Computed values

compound	space group	case	method	remark	result
wolframite-type WMgO$_{4}$	-	ε$_{biax}$ = +0.5% in the (001) plane	r2SCAN+rVV10	-	energy relative to the unstrained cell 0.358 meV/atom; mean in-plane stress, positive in tension 1.386 GPa
rhombohedral GaBN$_{2}$	R3m, No. 160	-	optB88-vdW	-	theoretical band gap 3.01 eV
DyInCu3Au	R3m	-	GAM	doubtful	density of states within about 0.2 eV of the Fermi level 1.989 states/eV per atom
monoclinic Ni$_{2}$PdHfSi$_{4}$	Pm, No. 6	-	DFT (LDA)	doubtful: it includes the strain energy of another functional's geometry	formation energy -0.54 eV/atom
Mo4CoRh	F-43m	-	MS-B86bl	-	magnetic moment 0.26 μB/atom
MgAgAs-type PtTiGe	-	[110] axis strained by +1.5%, remaining dimensions unchanged	DFT (LDA)	-	hole mass (harmonic mean over directions) 0.694 m_e; energy relative to the unstrained cell 3.176 meV/atom; uniaxial stress, positive in tension 4.070 GPa
stannite ZnAg$_{2}$SiSe$_{4}$	I$\bar{4}$2m, No. 121	ε$_{biax}$ = -1.5% in the (001) plane	hybrid DFT (HSE06)	-	lattice constant a 5.506 Å; lattice constant c 12.71 Å; density 5.388 g/cm³; mean distance to the nearest neighbour 2.402 Å; shortest distance from Ag to its first shell of neighbours 2.654 Å; longest distance from Ag to its first shell of neighbours 2.654 Å
hexagonal Sc$_{3}$O	P6$_{3}$/mcm, No. 193	-	DFT-PBEsol	-	lowest optical phonon at the zone centre (negative if imaginary) 165.3 cm⁻¹